Calculated properties

Within r2SCAN+rVV10, an N atom (in C12H29N3Ta; bonded to 2 C and Ta, and to Ga of the surface) of the adsorbed product of the step O-H* + Ta(NtBu)(NEt2)3 → O-Ta(NtBu)(NEt2)2* + HNEt2 on non-crystalline InGaZnO4 carrying 6.9 OH per nm² of surface (adsorption density 0.86 nm⁻²) (remark: one small patch, and a learned potential made the glass; the surface is metastable, as it has a lower form; the product may have lower forms) is found to have a min. N-C bond distance of 1.49 Å, a d_max(N–C) of 1.50 Å, a d(N–Ta) of 2.28 Å, a bond length between adsorbate N and surface Ga of 1.98 Å and a vertical offset Δz from the highest non-H atom of the pre-adsorption surface of 0.9 Å.
Within r2SCAN+rVV10, an N atom (in C2H6N; bonded to 2 C, and to Ge of the surface) of the adsorbed product of the step SiH(NMe2)3 → SiH(NMe2)2* + NMe2* on bare Ge(100) p(2×2) surface with tilted dimers (adsorption density 0.78 nm⁻²) (remark: the product may have lower forms) is found to have a min. N-C bond distance of 1.44 Å, a d_max(N–C) of 1.45 Å, a bond length between adsorbate N and surface Ge of 1.87 Å and a vertical offset Δz from the highest non-H atom of the pre-adsorption surface of 1.3 Å.
An N atom (in C4H12HfN2; bonded to 2 C and Hf, and to Hf of the surface) of the adsorbed product of the step O-H* + O-Hf(NMe2)3* → (O)2Hf(NMe2)2* + HNMe2 (earlier: Hf(NMe2)4 binds at O-H and loses NMe2 as HNMe2) on hydroxylated monoclinic HfO2(001), with 7.6 bridging OH per nm² (coverage 0.95 per nm²) was studied in r2SCAN+rVV10 (remark: the product may have lower forms), where its min. N-C bond distance equals 1.46 Å, its d_max(N–C) equals 1.47 Å, its d(N–Hf) equals 2.20 Å, its bond length between adsorbate N and surface Hf equals 2.35 Å and its vertical offset Δz from the highest non-H atom of the pre-adsorption surface equals 1.2 Å.
An N atom (in C12H29N3Ta; bonded to 2 C and Ta) of the adsorbed product of the step Ta(NtBu)(NEt2)3 → Ta(NtBu)(NEt2)2* + NEt2* on bare TiN (100) substrate (adsorption density 0.86 nm⁻²) was studied in r2SCAN+rVV10 (remark: the product may have lower forms), where its min. N-C bond distance equals 1.46 Å, its d_max(N–C) equals 1.47 Å, its d(N–Ta) equals 2.00 Å and its vertical offset Δz from the highest non-H atom of the pre-adsorption surface equals 3.4 Å.
Within r2SCAN+rVV10, an N atom (in C10H24N3W; bonded to 2 C and W, and to Al of the surface) of reacted W(NtBu)2(NMe2)2 (split into C10H24N3W (on Al and N) and C2H6N (on Al)) on bare AlN (10-10) substrate (adsorption density 0.59 nm⁻²) (remark: other products may be lower) is found to have a min. N-C bond distance of 1.47 Å, a d_max(N–C) of 1.49 Å, a d(N–W) of 2.19 Å, a bond length between adsorbate N and surface Al of 1.96 Å and a vertical offset Δz from the highest non-H atom of the pre-adsorption surface of 1.8 Å.
An N atom (in C2H6N; bonded to 2 C, and to Si and Ni of the surface) of reacted Ta(NMe2)5 (split into C8H24N4Ta (on Ni and Si) and C2H6N (on Ni and Si)) on pristine (010) facet of Pnma NiSi (smallest lattice constant b) (adsorption density 0.44 nm⁻²) was studied in r2SCAN+rVV10 (remark: the thin slab distorts; the surface is metastable, as it has a lower form; other products may be lower), where its min. N-C bond distance equals 1.46 Å, its d_max(N–C) equals 1.47 Å, its bond length between adsorbate N and surface Si equals 1.83 Å, its bond length between adsorbate N and surface Ni equals 2.15 Å and its vertical offset Δz from the highest non-H atom of the pre-adsorption surface equals 1.7 Å.